DFT results

2H-TaS2 was studied in r²SCAN, where its polarised reflectance contrast ΔR at 633 nm equals 6 points.

rhombohedral Al3Se4 in R-3m, #166 was studied in r2SCAN+rVV10, where its polarised reflectance contrast ΔR at 633 nm equals 3 points.

tetragonal Mg3Ga9O16 in P-4m2, #115 was studied in r²SCAN, where its polarised reflectance contrast ΔR at 633 nm equals 1 points, its avg. imaginary dielectric constant from band-to-band transitions (800–2500 nm) equals 3.2, its mean absorption cross section per unit volume of a small sphere in water at wavelengths from 700 to 1350 nm equals 15.8 μm² per μm³ and its mean absorption cross section per unit volume of a small sphere in water at wavelengths from 400 to 700 nm equals 2.6 μm² per μm³.

Within PBEsol, CaLaAg2O4 in P4/mmm (wavelength: 633, thickness: 10) is found to have a polarised reflectance contrast ΔR at 633 nm of 18 points and a color coordinate difference a* − b* of 8.0.